{"compound": "V5Te8", "space_group": "C2/m", "method": "r2SCAN+rVV10", "maximum on-site magnetic moment [μ_B]": 2.29, "volume magnetization μ0M [T]": 0.00, "absolute value of the spin polarization at EF [%]": 0.00, "energy advantage of parallel spin alignment over the best alternative arrangement [meV per magnetic atom]": -15}
{"compound": "orthorhombic BiIn11W12O48", "space_group": "Cmmm", "method": "r2SCAN+U", "volume [Å^3/atom]": 12.2}